{"compound": "ZnPtZr4", "system": "thin (100)-oriented layer, about 11 Å thick ({001} on the underlying tetragonal axes), with Ta for the outermost Zr", "method": "DFT-PBEsol", "theoretical electronic band gap [eV]": 0.00}